* ZnNi4O5 (No. 71), (010)-oriented surface, top layer ZnNi4O5, then ZnNi4O5: r²SCAN+U bulk CBM minus lowest unoccupied surface-state energy 0.31 eV, azimuthally averaged tensile surface stress 3.7 N/m
* SrBiO3 (No. 14), (10-1)-oriented surface, top layer O, then O and O: r²SCAN bulk CBM minus lowest unoccupied surface-state energy 0.20 eV, azimuthally averaged tensile surface stress 0.9 N/m
* Ca3InP3 (Pnma), (001) surface, ending in Ca over Ca and P: r²SCAN bulk CBM minus lowest unoccupied surface-state energy 0.14 eV, azimuthally averaged tensile surface stress -0.8 N/m
* CuSeO4 (No. 11), (120)-oriented surface, top layer O, then O: r²SCAN bulk CBM minus lowest unoccupied surface-state energy 0.38 eV, azimuthally averaged tensile surface stress 0.9 N/m
* cotunnite-type SrH2 (Pnma), (101) surface, ending in SrH over H: r²SCAN bulk CBM minus lowest unoccupied surface-state energy 0.20 eV, azimuthally averaged tensile surface stress -0.2 N/m
* AuAlSe2 (No. 84), (211)-oriented surface, top layer Al, then Se: r²SCAN+rVV10 bulk CBM minus lowest unoccupied surface-state energy 0.23 eV, azimuthally averaged tensile surface stress 0.4 N/m
* Rb3BAs2 (No. 15), (001)-oriented surface, top layer Rb, then As: r²SCAN+rVV10 bulk CBM minus lowest unoccupied surface-state energy 0.33 eV, azimuthally averaged tensile surface stress 0.2 N/m
* Sr3CaGe2 (No. 72), (121)-oriented surface, top layer Sr, then Sr and SrCa: r²SCAN bulk CBM minus lowest unoccupied surface-state energy 0.11 eV, azimuthally averaged tensile surface stress 1.1 N/m